DFT results

| Formula | Symmetry | System | Method | Remark | Heat of formation [eV atom⁻¹] | experimental value |
|---|---|---|---|---|---|---|
| AgAl2NbCo8 | P3m1 | - | DFT (PBEsol) | - | -0.11 | - |
| HfMoZrWO8 | P2 | - | DFT (PBEsol) | - | -2.59 | - |
| Al2CTe | R3m | - | DFT (PBEsol) | - | 0.07 | - |
| KInCu2O4 | Amm2 | - | SevenNet-0 (machine-learned potential) | - | -0.85 | - |
| NaCuTe | P4/nmm | - | DFT (r2SCAN) | - | -0.58 | - |
| NbReGe2Si2 | Cm | - | DFT (PBE) | doubtful: it includes the strain energy of another functional's geometry | -0.22 | - |
| Ti3Si3N8 | R3 | - | PET-OMat-S (machine-learned potential) | - | -1.10 | - |
| BN | P-6m2 | - | vdW-DF-C09 | - | -1.55 | BN (phase not stated): formation enthalpy -251 kJ/mol, or -1.3 eV/atom (298 K, fluorine bomb calorimetry) |
| RbCs3BrICl2 | P4/mmm | - | DFT (PBEsol) | - | -1.87 | - |
| HfGeO4 | I41/a | - | DFT (PBE) | - | -2.58 | - |
| Mn2SSe | P3m1 | - | DFT (PBE) | doubtful: it includes the strain energy of another functional's geometry | -0.37 | - |
| HfNiSi4 | P2/c | - | DFT (r2SCAN) | doubtful: it includes the strain energy of another functional's geometry | -0.18 | - |
| Zr4Al2CN | P-31m | - | PET-OMat-S (machine-learned potential) | - | -0.93 | - |
| YSc2InN4 | P4mm | - | DFT (PBEsol) | - | -1.43 | - |
| MgO | Pm-3n | - | SevenNet-0 (machine-learned potential) | - | -2.59 | MgO (Fm-3m): formation enthalpy -601.7 kJ/mol (298 K, coarse-crystalline) |
| MgMnSe2 | P-3m1 | - | DFT (PBE) | not the ground state | -0.80 | - |
| Bi3SbSe6 | - | sheet | PET-MAD-S 1.6 (machine-learned potential) | - | -0.38 | - |
| TiPdSi2 | Pmc21 | - | SevenNet-l3i5 (machine-learned potential) | doubtful: it relaxed to a cell whose proportions differ from the given one's by over 8% | -0.51 | - |
| GaAlN2 | P3m1 | - | PET-OMAD-S (machine-learned potential) | - | -1.05 | - |
| ZrTaN2 | P-6m2 | - | WC | - | -1.59 | - |
| TlIn2P3 | P3m1 | - | PBE+D3(BJ) | - | -0.04 | - |
| Al2Cd | I4/mmm | - | DFT (r2SCAN) | - | 0.15 | - |
| carbon dioxide | P6422 | - | DFT (PBE) | doubtful: it includes the strain energy of another functional's geometry | -0.56 | - |
| B1-molybdenum mononitride | Fm-3m | - | PBE+SOC | doubtful: it includes the strain energy of another functional's geometry | -0.02 | MoN (phase not stated): formation enthalpy -17 kcal/mol |